We ran PBE+U on LaMnTeO6 [Cc, No. 9] and found that its E_form is -2.43 eV per atom.

We ran PBE+U on Mn2Cu5O6 [P-31m, No. 162] and found that its E_form is -1.20 eV per atom.

When pyrite-type iron ditelluride is calculated with r2SCAN (remark: doubtful: it includes the strain energy of another functional's geometry), the E_form is -0.03 eV per atom. Experiment gives FeTe2 (Pnnm) a formation enthalpy of -17.2 kcal/mol (298 K).

We ran MACE-MPA-0 (machine-learned potential) on bismuth antimonide (BiSb) [R3m, No. 160] and found that its E_form is -0.01 eV per atom.